Computed values

MnAlSiO₅ (Pnnm, orthorhombic) by r²SCAN+U, with HSE06's ε∞ → max. Gamma-point phonon frequency (incl. LO/TO splitting) 1060 cm^-1
Mn₂VO₅ (Pnma, orthorhombic) by r²SCAN+U, with HSE06's ε∞ → max. Gamma-point phonon frequency (incl. LO/TO splitting) 965 cm^-1, static birefringence Δn(0) 0.3
wolframite-type manganese molybdate (P2/c, monoclinic) by r²SCAN+U, with HSE06's ε∞ → max. Gamma-point phonon frequency (incl. LO/TO splitting) 875 cm^-1, static birefringence Δn(0) 1.10
CaGd₂O₄ (Pnma, orthorhombic) by r²SCAN, with HSE06's ε∞ → max. Gamma-point phonon frequency (incl. LO/TO splitting) 631 cm^-1